GGA-PBEsol predicts that a neutral Sn-on-Hf antisite defect in HfSnO₄ (Cmmm) (24-atom cell, μ_i = μ_i(pure element)) has a defect formation energy of 5.58 eV.